Calculated properties

At the MACE-MPA-0 (machine-learned potential) level, Mg3N3Ta (Cmcm) (+2% biaxial strain in the (100) plane) shows a lowest optical phonon at the zone centre (negative if imaginary) of 24.84 cm⁻¹.